Fe13Pt3 in No. 221 was studied in DFT-r2SCAN, where its bulk modulus K equals 194 GPa.
a (10-11)-oriented NaSr3IrO6 surface in No. 167 was studied in DFT-r2SCAN, where its specific surface energy equals 1.19 J m⁻².